Calculated properties

Crystal, Symmetry, Functional, Remark, Formation energy from the elements [eV/atom]
tetragonal Cs2GeCl2I2, "I4/mmm, tetragonal", DFT (r2SCAN), -, -1.53
tetragonal intermetallic Pt4Sn, "I4/m, tetragonal", LAK, -, -0.21
tetragonal gold indium palladium antimonide Au2InPd2Sb, "P-4m2, tetragonal", PET-OMAD-S (machine-learned potential), -, -0.13
tetragonal intermetallic Zr3Cu2, "I4/mmm, tetragonal", hybrid DFT (HSE06), -, -0.07
Sc3PtZn2, P-3m1, SOGGA11, -, -0.70
tetragonal intermetallic SrGaSn3, "I4mm, tetragonal", rVV10, doubtful: it includes the strain energy of another functional's geometry, -0.24
monoclinic francium potassium chloride Fr2K3Cl5, "C2/m, monoclinic", DFT (r2SCAN), -, -2.19
orthorhombic Pd4SiGe, "Imma, orthorhombic", hybrid DFT (HSE06), -, -0.73